{"formula": "Ga on amorphous ZrO2", "xc": "r2SCAN meta-GGA", "remark": "a learned potential made the glass", "Φm,vac (separated metal slab) [eV]": 4.18, "work per unit area to separate the interface without relaxation [J/m²]": 0.840}
{"formula": "interface between Co3Ti and Al2O3", "xc": "r2SCAN meta-GGA", "remark": "a learned potential made the glass", "Φm,vac (separated metal slab) [eV]": 3.85, "work per unit area to separate the interface without relaxation [J/m²]": 2.23}
{"formula": "Mg3Ta on amorphous HfO2", "xc": "r2SCAN meta-GGA", "remark": "a learned potential made the glass", "Φm,vac (separated metal slab) [eV]": 3.43}
{"formula": "interface between RuSi3 and HfSiO4", "xc": "r2SCAN meta-GGA", "remark": "a learned potential made the glass", "Φm,vac (separated metal slab) [eV]": 4.71, "work per unit area to separate the interface without relaxation [J/m²]": 0.875}
{"formula": "Ti3Pt on amorphous HfSiO4", "xc": "r2SCAN meta-GGA", "remark": "a learned potential made the glass", "Φm,vac (separated metal slab) [eV]": 3.48, "work per unit area to separate the interface without relaxation [J/m²]": 2.80}
{"formula": "interface between Ta3Sb and ZrO2", "xc": "r2SCAN meta-GGA", "remark": "a learned potential made the glass", "Φm,vac (separated metal slab) [eV]": 4.19, "work per unit area to separate the interface without relaxation [J/m²]": 1.16}
{"formula": "interface between Pt3Tc and ZrO2", "xc": "r2SCAN meta-GGA", "remark": "a learned potential made the glass", "Φm,vac (separated metal slab) [eV]": 4.99, "work per unit area to separate the interface without relaxation [J/m²]": 2.10}
{"formula": "interface between IrY and Al2O3", "xc": "r2SCAN meta-GGA", "remark": "a learned potential made the glass", "Φm,vac (separated metal slab) [eV]": 2.83, "work per unit area to separate the interface without relaxation [J/m²]": 2.67}
{"formula": "interface between LaZn and Al2O3", "xc": "r2SCAN meta-GGA", "remark": "a learned potential made the glass", "Φm,vac (separated metal slab) [eV]": 2.62, "work per unit area to separate the interface without relaxation [J/m²]": 2.85}
{"formula": "interface between Ti3Tc and Al2O3", "xc": "r2SCAN meta-GGA", "remark": "a learned potential made the glass", "Φm,vac (separated metal slab) [eV]": 3.54, "work per unit area to separate the interface without relaxation [J/m²]": 3.69}
{"formula": "interface between Sn3Al and Al2O3", "xc": "r2SCAN meta-GGA", "remark": "a learned potential made the glass", "Φm,vac (separated metal slab) [eV]": 4.20, "work per unit area to separate the interface without relaxation [J/m²]": 0.791}
{"formula": "interface between Al3Zr and HfO2", "xc": "r2SCAN meta-GGA", "remark": "a learned potential made the glass", "Φm,vac (separated metal slab) [eV]": 4.11, "work per unit area to separate the interface without relaxation [J/m²]": 1.89}